Computed values

| crystal | space group | method | result |
|---|---|---|---|
| CuH₄O₁₂S₂Tb₂ | P2₁/c | r2SCAN meta-GGA | elastic constant (C44) 41.3 GPa; elastic constant (C55) 30.1 GPa; elastic constant (C66) 33.0 GPa; elastic constant (C15) 10.0 GPa; elastic constant (C25) 2.9 GPa; elastic constant (C35) -1.0 GPa |
| B₆IrY₂ | Pbam | r2SCAN meta-GGA | elastic constant (C44) 158 GPa; elastic constant (C55) 159 GPa; elastic constant (C66) 201 GPa |
| Al₅Fe₂La | Immm | r2SCAN meta-GGA | elastic constant (C11) 147 GPa; elastic constant (C12) 58.3 GPa; elastic constant (C13) 36.3 GPa; elastic constant (C22) 178 GPa; elastic constant (C23) 58.9 GPa; elastic constant (C33) 142 GPa |
| Ca₄Ga₁₂Ir | Im3̄m | r2SCAN meta-GGA | elastic constant (C11) 111 GPa; elastic constant (C12) 44.8 GPa; elastic constant (C44) 30.4 GPa |
| CuIrMg₃PtY₃ | P6̄ | r2SCAN meta-GGA | elastic constant (C11) 113 GPa; elastic constant (C12) 62.1 GPa; elastic constant (C13) 71.7 GPa; elastic constant (C33) 110 GPa; elastic constant (C44) 34.7 GPa |
| FeGeMnNb | F4̄3m | r2SCAN meta-GGA | elastic constant (C11) 209 GPa; elastic constant (C12) 114 GPa; elastic constant (C44) 98.7 GPa |
| BiBr₄La₃O₄ | Pmm2 | r2SCAN+rVV10 | elastic constant (C44) 34.5 GPa; elastic constant (C55) 34.8 GPa; elastic constant (C66) 56.7 GPa |
| CuZn2WO6 | P1 | r2SCAN meta-GGA | elastic constant (C24) 5.4 GPa; elastic constant (C25) 31.5 GPa; elastic constant (C26) -12.7 GPa; elastic constant (C34) 7.6 GPa; elastic constant (C35) 22.4 GPa; elastic constant (C36) 2.7 GPa |
| MgAl6O10 | Cm | r2SCAN meta-GGA | elastic constant (C46) -45.6 GPa |
| CuFeO₃ | R3̄ | r2SCAN+U | elastic constant (C11) 336 GPa; elastic constant (C12) 160 GPa; elastic constant (C13) 144 GPa; elastic constant (C33) 312 GPa; elastic constant (C44) 97.6 GPa; elastic constant (C14) 5.4 GPa |
| INd₃S₈Si₂ | C2/c | r2SCAN meta-GGA | elastic constant (C44) 32.2 GPa; elastic constant (C55) 16.8 GPa; elastic constant (C66) 30.3 GPa; elastic constant (C15) 1.2 GPa; elastic constant (C25) -7.7 GPa; elastic constant (C35) -12.1 GPa |
| CoCr2GeO6 | R3 | r2SCAN+U | elastic constant (C11) 379 GPa; elastic constant (C12) 163 GPa; elastic constant (C13) 144 GPa; elastic constant (C33) 336 GPa; elastic constant (C44) 112 GPa; elastic constant (C14) -0.1 GPa |
| CuLaN₄Zr₂ | Cmcm | r2SCAN meta-GGA | elastic constant (C44) 119 GPa; elastic constant (C55) 95.6 GPa; elastic constant (C66) 91.6 GPa |
| Mo₆S₈Sc | R3̄ | r2SCAN meta-GGA | elastic constant (C11) 124 GPa; elastic constant (C12) 54.8 GPa; elastic constant (C13) 78.2 GPa; elastic constant (C33) 254 GPa; elastic constant (C44) 58.1 GPa; elastic constant (C14) 28.1 GPa |
| AsBa₁₂Pt₅ | C2/m | r2SCAN+rVV10 | elastic constant (C44) 3.3 GPa; elastic constant (C55) 3.0 GPa; elastic constant (C66) 10.3 GPa; elastic constant (C15) 1.9 GPa; elastic constant (C25) -1.8 GPa; elastic constant (C35) -0.1 GPa |
| Mo₈Ru | I4/mmm | r2SCAN meta-GGA | elastic constant (C11) 470 GPa; elastic constant (C12) 178 GPa; elastic constant (C13) 181 GPa; elastic constant (C33) 472 GPa; elastic constant (C44) 103 GPa; elastic constant (C66) 96.1 GPa |
| Sn₂H₃CPO₃Cl₂ | P1̄ | r2SCAN+rVV10 | elastic constant (C45) 0.3 GPa; elastic constant (C46) 0.8 GPa; elastic constant (C56) 0.2 GPa |
| Bi₂MnSr | I4/mmm | r2SCAN+rVV10 | elastic constant (C11) 86.0 GPa; elastic constant (C12) 28.6 GPa; elastic constant (C13) 21.6 GPa; elastic constant (C33) 49.1 GPa; elastic constant (C44) 25.5 GPa; elastic constant (C66) 40.3 GPa |
| Mo₃Ta₄Ti₄ | C2/m | r2SCAN meta-GGA | elastic constant (C44) 78.2 GPa; elastic constant (C55) 78.1 GPa; elastic constant (C66) 48.2 GPa; elastic constant (C15) -2.2 GPa; elastic constant (C25) 2.0 GPa; elastic constant (C35) 2.2 GPa |
| Ti2VTe6 | C2/m | r2SCAN+rVV10 | elastic constant (C44) 22.6 GPa; elastic constant (C55) 14.8 GPa; elastic constant (C66) 23.7 GPa; elastic constant (C15) 4.6 GPa; elastic constant (C25) 4.1 GPa; elastic constant (C35) 9.5 GPa |
| AgF₂O₂Ta | P2₁/m | r2SCAN meta-GGA | elastic constant (C44) 11.8 GPa; elastic constant (C55) 18.2 GPa; elastic constant (C66) 27.2 GPa; elastic constant (C15) 7.6 GPa; elastic constant (C25) 10.6 GPa; elastic constant (C35) 18.0 GPa |
| KNb2Cl11 | P-1 | r2SCAN+rVV10 | elastic constant (C11) 25.1 GPa; elastic constant (C12) 4.4 GPa; elastic constant (C13) 10.5 GPa; elastic constant (C22) 23.6 GPa; elastic constant (C23) 10.2 GPa; elastic constant (C33) 22.1 GPa |
| CuSi₂Ta | P4/nmm | r2SCAN meta-GGA | elastic constant (C11) 315 GPa; elastic constant (C12) 143 GPa; elastic constant (C13) 116 GPa; elastic constant (C33) 264 GPa; elastic constant (C44) 129 GPa; elastic constant (C66) 141 GPa |
| Ag₄Sr₅Zn | P4/mmm | r2SCAN meta-GGA | elastic constant (C11) 50.5 GPa; elastic constant (C12) 21.7 GPa; elastic constant (C13) 20.8 GPa; elastic constant (C33) 51.0 GPa; elastic constant (C44) 15.7 GPa; elastic constant (C66) 16.5 GPa |